Compound, Symmetry, System, Functional, Remark, Result
beryllium oxide BeO, P63mc, "I2-type BSF on (0001), 3% tensile strain normal to the plane, including the work done against the constant normal stress, periodic repeat of 50 Å", TASK on r2SCAN geometries, not checked against measurements, "theoretical decrease in band gap 0.084 eV; valence-band offset relative to the perfect crystal (positive when the edge is higher) 0.055 eV; conduction-band-edge shift with respect to the defect-free crystal, ΔE_CBM -0.030 eV"
aluminum nitride AlN, P63mc, "I2-type BSF on (0001), 3% tensile strain normal to the plane, including the work done against the constant normal stress, periodic repeat of 51 Å", HSE06 on r2SCAN geometries, not checked against measurements, "theoretical decrease in band gap 0.345 eV; valence-band offset relative to the perfect crystal (positive when the edge is higher) 0.121 eV; conduction-band-edge shift with respect to the defect-free crystal, ΔE_CBM -0.224 eV; theoretical bandgap of the fault-free crystal 5.416 eV"
cadmium sulfide CdS, P63mc, "I1-type BSF on (0001), 3% tensile strain normal to the plane, including the work done against the constant normal stress, periodic repeat of 52 Å", HSE06 on r2SCAN geometries, not checked against measurements, "theoretical decrease in band gap 0.006 eV; valence-band offset relative to the perfect crystal (positive when the edge is higher) 0.002 eV; conduction-band-edge shift with respect to the defect-free crystal, ΔE_CBM -0.005 eV; theoretical bandgap of the fault-free crystal 2.052 eV"
zinc selenide ZnSe, F-43m, "coherent twin interface on the (111) plane, twinned by rotation, not reflection, normal strain −3%, stress held constant and its work counted, boundary recurring every 35 Å", HSE06 on r2SCAN geometries, not checked against measurements; a shift away from the gap comes only from the repetition, "theoretical decrease in band gap -0.014 eV; valence-band offset relative to the perfect crystal (positive when the edge is higher) -0.006 eV; conduction-band-edge shift with respect to the defect-free crystal, ΔE_CBM 0.008 eV"
cadmium selenide CdSe, P63mc, "I2-type BSF on (0001), repeat distance 50 Å", HSE06 on r2SCAN geometries, -, "theoretical decrease in band gap 0.014 eV; valence-band offset relative to the perfect crystal (positive when the edge is higher) 0.002 eV; conduction-band-edge shift with respect to the defect-free crystal, ΔE_CBM -0.012 eV; theoretical bandgap of the fault-free crystal 1.547 eV"
SiC, P63mc, "two-layer Shockley-type stacking fault with the Zhdanov sequence (6,2) on (0001), 4H, Zhdanov sequence towards the Si face, 3% out-of-plane compression, work done against this fixed stress included, periodic images of the fault 49 Å apart", TASK on r2SCAN geometries, not checked against measurements, "theoretical decrease in band gap 0.868 eV; valence-band offset relative to the perfect crystal (positive when the edge is higher) 0.023 eV; conduction-band-edge shift with respect to the defect-free crystal, ΔE_CBM -0.845 eV"
aluminum antimonide AlSb, F-43m, "(111) intrinsic stacking fault, ε∥ = +2% (biaxial, in-plane, tension positive), repeat distance 49 Å", HSE06 on r2SCAN geometries, not checked against measurements; a shift away from the gap comes only from the repetition, "theoretical decrease in band gap 0.118 eV; valence-band offset relative to the perfect crystal (positive when the edge is higher) -0.005 eV; conduction-band-edge shift with respect to the defect-free crystal, ΔE_CBM -0.123 eV"
indium nitride InN, P63mc, "I2-type BSF on (0001), 2% biaxial compressive strain in the plane, periodic repeat of 52 Å", HSE06 on r2SCAN geometries, not checked against measurements, "theoretical decrease in band gap 0.051 eV; valence-band offset relative to the perfect crystal (positive when the edge is higher) 0.027 eV; conduction-band-edge shift with respect to the defect-free crystal, ΔE_CBM -0.023 eV; theoretical bandgap of the fault-free crystal 0.671 eV"
GaAs, F-43m, "antiphase boundary on (110), after sliding sideways from the ideal structure, under 3% compressive strain along the plane's normal, counting the work against that constant stress, repeated every 29 Å", TASK on r2SCAN geometries, not checked against measurements, "theoretical decrease in band gap 0.406 eV; valence-band offset relative to the perfect crystal (positive when the edge is higher) 0.303 eV; conduction-band-edge shift with respect to the defect-free crystal, ΔE_CBM -0.103 eV"
aluminum arsenide AlAs, F-43m, "(111) intrinsic stacking fault, 2% biaxial compressive strain in the plane, periodic repeat of 46 Å", TASK on r2SCAN geometries, not checked against measurements; a shift away from the gap comes only from the repetition, "theoretical decrease in band gap -0.025 eV; valence-band offset relative to the perfect crystal (positive when the edge is higher) 0.020 eV; conduction-band-edge shift with respect to the defect-free crystal, ΔE_CBM 0.044 eV"
ZnO, P63mc, "inversion domain boundary of the type IDB* on (10-10), under 2% compressive biaxial strain in the plane, repeated every 32 Å", HSE06 on r2SCAN geometries, not checked against measurements; a shift away from the gap comes only from the repetition, "theoretical decrease in band gap 0.010 eV; valence-band offset relative to the perfect crystal (positive when the edge is higher) 0.019 eV; conduction-band-edge shift with respect to the defect-free crystal, ΔE_CBM 0.009 eV"
InAs, P63mc, "inversion domain boundary of Holt's type on (10-10), after sliding sideways from the ideal structure, repeated every 30 Å", DFT (r2SCAN), not checked against measurements; a shift away from the gap comes only from the repetition; the bands overlap, "theoretical decrease in band gap 0.143 eV; valence-band offset relative to the perfect crystal (positive when the edge is higher) 0.182 eV; conduction-band-edge shift with respect to the defect-free crystal, ΔE_CBM 0.039 eV"
Ge, Fd-3m, "(111) intrinsic stacking fault, 3% tensile strain normal to the plane, including the work done against the constant normal stress, periodic repeat of 47 Å", TASK on r2SCAN geometries, not checked against measurements; a shift away from the gap comes only from the repetition, "theoretical decrease in band gap 0.021 eV; valence-band offset relative to the perfect crystal (positive when the edge is higher) 0.027 eV; conduction-band-edge shift with respect to the defect-free crystal, ΔE_CBM 0.006 eV"
ZnS, F-43m, "antiphase boundary on (110), after sliding sideways from the ideal structure, under 2% tensile biaxial strain in the plane, repeated every 30 Å", DFT (r2SCAN), not checked against measurements, "theoretical decrease in band gap 1.391 eV; valence-band offset relative to the perfect crystal (positive when the edge is higher) 1.105 eV; conduction-band-edge shift with respect to the defect-free crystal, ΔE_CBM -0.285 eV"
Si, Fd-3m, "intrinsic stacking fault on (111), under 2% compressive biaxial strain in the plane, repeated every 44 Å", TASK on r2SCAN geometries, not checked against measurements; a shift away from the gap comes only from the repetition, "theoretical decrease in band gap 0.010 eV; valence-band offset relative to the perfect crystal (positive when the edge is higher) 0.062 eV; conduction-band-edge shift with respect to the defect-free crystal, ΔE_CBM 0.052 eV"
BN, F-43m, "coherent twin boundary on (111), a rotation twin, under 3% compressive strain along the plane's normal, counting the work against that constant stress, repeated every 34 Å", HSE06 on r2SCAN geometries, not checked against measurements; a shift away from the gap comes only from the repetition, "theoretical decrease in band gap -0.068 eV; valence-band offset relative to the perfect crystal (positive when the edge is higher) -0.008 eV; conduction-band-edge shift with respect to the defect-free crystal, ΔE_CBM 0.060 eV"
GaP, F-43m, "intrinsic stacking fault on (111), under 2% compressive biaxial strain in the plane, repeated every 44 Å", TASK on r2SCAN geometries, not checked against measurements; a shift away from the gap comes only from the repetition, "theoretical decrease in band gap -0.005 eV; valence-band offset relative to the perfect crystal (positive when the edge is higher) 0.019 eV; conduction-band-edge shift with respect to the defect-free crystal, ΔE_CBM 0.024 eV"
CdTe, F-43m, "intrinsic stacking fault on (111), repeated every 53 Å", TASK on r2SCAN geometries, not checked against measurements; a shift away from the gap comes only from the repetition, "theoretical decrease in band gap -0.005 eV; valence-band offset relative to the perfect crystal (positive when the edge is higher) 0.003 eV; conduction-band-edge shift with respect to the defect-free crystal, ΔE_CBM 0.008 eV"
indium phosphide InP, F-43m, "coherent twin interface on the (111) plane, rotation-type twin, boundary-to-boundary separation 34 Å", DFT (r2SCAN), not checked against measurements; a shift away from the gap comes only from the repetition, "theoretical decrease in band gap -0.005 eV; valence-band offset relative to the perfect crystal (positive when the edge is higher) 0.005 eV; conduction-band-edge shift with respect to the defect-free crystal, ΔE_CBM 0.010 eV"
gallium antimonide GaSb, F-43m, "APB on (110), 3% tensile strain normal to the plane, including the work done against the constant normal stress, periodic repeat of 32 Å", HSE06 on r2SCAN geometries, not checked against measurements, "theoretical decrease in band gap 0.073 eV; valence-band offset relative to the perfect crystal (positive when the edge is higher) 0.040 eV; conduction-band-edge shift with respect to the defect-free crystal, ΔE_CBM -0.034 eV; theoretical bandgap of the fault-free crystal 0.449 eV"